With DFT-PBE, we obtain for β-MoGe2 (I4/mmm) (-0.5% biaxial strain in the (001) plane) a lowest optical phonon at the zone centre (negative if imaginary) of 177.4 cm⁻¹. Calculations on BaAl2ZrO6 (P4/mmm) with SevenNet-l3i5 (machine-learned potential) yield a lowest optical phonon at the zone centre (negative if imaginary) of -218.8 cm⁻¹. With SevenNet-l3i5 (machine-learned potential), we obtain for Na2MnN2 (P-3m1) a lowest optical phonon at the zone centre (negative if imaginary) of 124.1 cm⁻¹. Calculations on a 2D slab of TaSe2 with DFT-r2SCAN yield a lowest optical phonon at the zone centre (negative if imaginary) of 146.5 cm⁻¹. Calculations on CrRh3 (Pm-3m) with SevenNet-0 (machine-learned potential) yield a lowest optical phonon at the zone centre (negative if imaginary) of 116.5 cm⁻¹. With MACE-MPA-0 (machine-learned potential), we obtain for SnAl2HfO6 (R3) a lowest optical phonon at the zone centre (negative if imaginary) of 102.6 cm⁻¹. With DFT-PBE, we obtain for TaWC2 (P-3m1) a lowest optical phonon at the zone centre (negative if imaginary) of 126.5 cm⁻¹. Calculations on B2 CoAl (+1.5% uniaxial strain parallel to [111]) with SevenNet-0 (machine-learned potential) yield a lowest optical phonon at the zone centre (negative if imaginary) of 226.2 cm⁻¹. With SevenNet-0 (machine-learned potential), we obtain for KCdLuH6 (P3m1) (remark: doubtful: it relaxed to a cell whose proportions differ from the given one's by over 8%) a lowest optical phonon at the zone centre (negative if imaginary) of -710.2 cm⁻¹. Calculations on GeSi5 (P3m1) (under an applied pressure of 4 GPa) with Tersoff (force field) yield a lowest optical phonon at the zone centre (negative if imaginary) of 63.47 cm⁻¹. Calculations on CuCo2Ni (P3m1) with PET-OMat-S (machine-learned potential) yield a lowest optical phonon at the zone centre (negative if imaginary) of 88.13 cm⁻¹. With SevenNet-0 (machine-learned potential), we obtain for NbNBr (Pmn21) a lowest optical phonon at the zone centre (negative if imaginary) of 41.11 cm⁻¹.